a-SiO<sub>2</sub> (4.1 OH/nm²), C atom (in C2H5; bonded to 3 H and C) of reacted AlEt3 (split into C4H10Al (on O) and C2H5 (on Si)), surface coverage 0.69 nm⁻² / r²SCAN ΔSCF on r²SCAN+rVV10 geometries (remark: its lab check passed, but had no case like this; one small patch, and a learned potential made the glass; the surface is metastable, as it has a lower form; other products may be lower) / BE(C 1s) relative to E<sub>vac</sub> of the surface prior to adsorption (single-line experimental calibration) 289.78 eV